With DFT (r2SCAN), we obtain for the (01$\bar{1}$2) surface plane of rhombohedral Sr$_{6}$CaSn(BO$_{3}$)$_{6}$ (R$\bar{3}$, no. 148) a surface energy per unit area of 1.05 J/m².
With DFT (r2SCAN), we obtain for tetragonal Ac$_{2}$HgO$_{2}$ (I4/mmm, no. 139) a bulk modulus B$_{0}$ of 54 GPa.
With DD-r²SCANH, we obtain for triclinic K$_{2}$Si$_{4}$O$_{9}$ (P$\bar{1}$, no. 2) a computed bandgap energy of 9.12 eV.
Calculations on orthorhombic SiSe (Pnma, no. 62) with hybrid DFT (HSE06) yield a computed bandgap energy of 0.43 eV.
With hybrid DFT (HSE06), we obtain for tetragonal Al$_{2}$AsP (P$\bar{4}$m2, no. 115) a HSE06 frequency of the strongest IR mode of 422 cm^-1, an IR intensity of the strongest mode (HSE06) of 972 km/mol per formula unit, a volume-normalised total infrared band strength at the HSE06 level of 20.11 km/mol per Å³, a relative contribution of the most intense peak to the total infrared intensity at the HSE06 level of 56 % and a highest Γ-point phonon frequency without LO–TO splitting (HSE06) of 422 cm^-1.
Calculations on trigonal Zr$_{2}$N (P$\bar{3}$1m, no. 162) (spin-orbit: if heavy) with DFT (r2SCAN) yield a r2SCAN resistivity of a square wire of width 8 nm at 300 K, including any spin-orbit correction of 106.6 μΩ·cm.
Calculations on the (110) surface of rock-salt SnSb (Fm-3m) with DFT (r2SCAN) yield a workfunction of 4.52 eV.
Calculations on Cd3BeS4 (I-42m) with Boltzmann equation in r²SCAN yield a Wigner coherence term as a fraction of the total lattice thermal conductivity at 300 K (r2SCAN, Boltzmann transport) of 1.41 %, a lattice thermal conductivity anisotropy ratio κ$_{max}$/κ$_{min}$ at 300 K (BTE, r2SCAN) of 1.14, a smallest eigenvalue of the κ$_{L}$ tensor at 300 K (r2SCAN-BTE) of 5.89 W m-1 K-1, an average frequency-normalised phonon linewidth at 300 K (Boltzmann transport, r2SCAN) of 1.29 % and an average κ$_{L}$ (r2SCAN, 300 K) of 6.4 W m-1 K-1.
With DFT (r2SCAN), we obtain for Nb2BS (P63/mmc) a r2SCAN resistivity of a square wire of width 8 nm at 300 K, including any spin-orbit correction of 30.6 μΩ·cm, a Drude relaxation time at 300 K (r2SCAN, with any spin-orbit correction) of 10.5 fs, an electrical resistivity due to phonon scattering at 77 K in the Ziman approximation, using r2SCAN with any correction for spin-orbit interaction of 2.07 μΩ·cm, a Drude plasma energy at the r2SCAN level, with any correction for the spin-orbit interaction of 4.95 eV, a relative increase in electron-phonon resistivity with temperature at 300 K in r²SCAN (spin-orbit correction included, if any) of 0.401 % per K and a maximum-to-minimum directional resistivity ratio from r2SCAN with any spin-orbit coupling correction of 1.43.
With DFT (r2SCAN), we obtain for Sr2ZnGeSi2 (No. 25) (spin-orbit: if heavy) a r2SCAN logarithmically averaged phonon energy ħω_log, with the spin-orbit coupling correction if any of 14.3 meV, a clean-limit London penetration depth (r2SCAN, with any spin-orbit correction) of 69 nm, an intrinsic coherence length ξ$_{0}$ (r²SCAN, SOC-corrected where applicable) of 325 nm, a relative spread of the superconducting gap over the Fermi surface (r2SCAN, with any SOC correction) of 62 % and a λ × mean-squared phonon energy from r2SCAN (SOC correction included, if any) of 212 meV².
With r²SCAN, from the Fermi surface, we obtain for orthorhombic Zr$_{3}$InH$_{2}$ (Ama2, no. 40) a direction-averaged plasma frequency of 3.22 eV.
With r²SCAN, from the Fermi surface, we obtain for 1T-SiTe$_{2}$ a direction-averaged plasma frequency of 3.60 eV.
With HSE06, on the structure from r²SCAN+rVV10, of the electrons alone, at long wavelengths, we obtain for ZnTe a n (HSE06) of 2.708 and a HSE06 birefringence of 0.000. Experiment gives it a refractive index of 3.06 (zincblende, single crystal, at 589 nm, 298 K).
With DFT (r2SCAN), we obtain for the (110) surface of YbNi4Cd (F-43m) a surface energy per unit area of 1.80 J/m².
With r²SCAN, quasi-harmonic to first order, we obtain for cubic Fe$_{3}$Al (Fm$\bar{3}$m, no. 225) a r²SCAN orientation-averaged coefficient of linear thermal expansion at 300 K of 12.43 ×10⁻⁶ K⁻¹, a mean linear CTE (300–1000 K, r2SCAN) of 13.2 ×10⁻⁶ K⁻¹, a r2SCAN-calculated mean Grüneisen constant at 300 K of 1.74 and a (∂P/∂T)_V at 300 K (r2SCAN) of 5.47 MPa/K. Experimentally, it has a linear thermal expansion coefficient of 19 10⁻⁶/K (DO3).
Calculations on MnTiO3 (R3c) (temperature: 300, mass of: Mn, mass: 24.0) with Boltzmann equation in r²SCAN+U, with Mn's mass set to 24 (remark: without scattering by spins) yield a lattice thermal conductivity along the b axis at 300 K (BTE, r2SCAN+U) with the atomic mass of one element modified of 8.90 W m-1 K-1 and a r²SCAN+U Boltzmann transport lattice thermal conductivity κ$_{lat}$ along c at 300 K with one element assigned a different mass of 8.27 W m-1 K-1.